Simulation summary

| formula | space group | case | method | relative energy ΔE_LDA with respect to the trial's reported lower-energy structure [meV/atom] |
|---|---|---|---|---|
| silica | R3̄c, No. 167 | compare: structure | LDA against the same structure relaxed again | 22 |